r2SCAN run on W2ZnBaTe6 (space group P-1, triclinic) finished: crystal density = 6.91 g/cm^3, ΔE vs. competing phases = 95 meV/atom, cohesive energy per atom = 3.82 eV/atom, electronic density of states at the Fermi level N(E_F) = 0.30 per eV per atom
r2SCAN+U run on Fe2NiSiO6 (space group P-1, triclinic) finished: net magnetization = 0.20 μB/atom
r2SCAN run on (110)-oriented BeNiW surface (space group Pnma, orthorhombic), no spin finished: work function φ = 4.49 eV
r2SCAN run on B2O2S (space group I4_1, tetragonal) finished: crystal density = 1.57 g/cm^3, ΔE vs. competing phases = 85 meV/atom, cohesive energy per atom = 5.98 eV/atom
r2SCAN+rVV10 run on RhMnBiSe4 (space group Pnma, orthorhombic) finished: mean atomic volume = 21.9 Å^3/atom
r2SCAN run on Ba3MgO4 (space group Cmcm) finished: mean atomic volume = 18.5 Å^3/atom
HSE06 run on cotunnite hafnium dioxide finished: calculated E_g = 4.98 eV; vs observed: HfO2 (phase not stated): band gap = 5.6 eV
r2SCAN+rVV10 run on Bi3Cr2 (space group Immm, orthorhombic) finished: mean atomic volume = 25.1 Å^3/atom
r2SCAN run on TiO2 (space group C2) finished: calculated E_g = 3.28 eV; vs observed: TiO2 (phase not stated): band gap = 3.1 eV (298 K)
r2SCAN run on Ti2GeSi (space group P2_1/m, monoclinic) finished: net magnetization = 0.00 μB/atom
r2SCAN run on LaCr3 (space group R-3m) finished: net magnetization = 0.00 μB/atom
r2SCAN+rVV10 run on Bi4Al3Ta3 (space group Cm, monoclinic) finished: mean atomic volume = 24.2 Å^3/atom
HSE06 run on Ba3(BO3)2 (space group R-3c) finished: calculated min. direct gap = 6.07 eV
r2SCAN run on Mn7Ir2Ga (space group I41/amd) finished: B_0 = 115 GPa
r2SCAN+U run on Cu2NiTeO5 (space group P-1) finished: ΔE_f = -0.94 eV/atom
r2SCAN+rVV10 run on ScB3S6 (space group P321) finished: net magnetization = 0.00 μB/atom